Computed values

Crystal & Space group & System & Functional & Result \\
\hline
Pb5Ge2Sn3 & Imm2 & +2% (010) biaxial strain & r2SCAN meta-GGA & maximum first-shell Sn–neighbour separation r_max 2.940 Å; out-of-plane strain ε⊥ for the (010) orientation -1.742 % \\
Sn3HfSSe7 & Cm & +1% uniaxial strain along [010] & r2SCAN+rVV10 & maximum first-shell Sn–neighbour separation r_max 2.756 Å; mean transverse normal strain -0.286 % \\
Sn & Cmcm & -1.5% (001) biaxial strain & r2SCAN meta-GGA & maximum first-shell Sn–neighbour separation r_max 2.876 Å; out-of-plane strain ε⊥ for the (001) orientation 0.986 % \\
Cd2Pb3Sn3S8 & Pmm2 & uniaxially strained by +1.5% along [100] & r2SCAN meta-GGA & maximum first-shell Sn–neighbour separation r_max 3.188 Å; mean transverse normal strain -0.463 % \\
NiAuSn8 & C222 & -1% biaxial strain in the (001) plane & r2SCAN meta-GGA & maximum first-shell Sn–neighbour separation r_max 3.267 Å; out-of-plane strain ε⊥ for the (001) orientation 0.522 % \\
ZrSnSSe3 & Cm & -0.8% (100) biaxial strain & r2SCAN+D3(BJ) & maximum first-shell Sn–neighbour separation r_max 2.768 Å; out-of-plane strain ε⊥ for the (100) orientation 0.645 % \\
Sn2Si4C3Ge3 & Pmm2 & - & r2SCAN meta-GGA & maximum first-shell Sn–neighbour separation r_max 2.255 Å \\
Au3AgSn3 & Cm & -1% biaxial strain in the (100) plane & r2SCAN meta-GGA & maximum first-shell Sn–neighbour separation r_max 3.174 Å; out-of-plane strain ε⊥ for the (100) orientation 1.366 % \\